Simulation summary

As measured, AlN (F-43m) has a = 4.38 Å (zincblende, 298 K). As measured, AlN (hexagonal, P63mc) has a density of 3.255 g/cm³ (298 K). According to GGA-PBE, aluminum nitride (F-43m) has a density of 3.194 g/cc, a mean distance to the closest neighbouring atom of 1.906 Å, a cell length a of 4.401 Å and a mean distance between the aluminum site and the 4 closest atoms of 1.906 Å.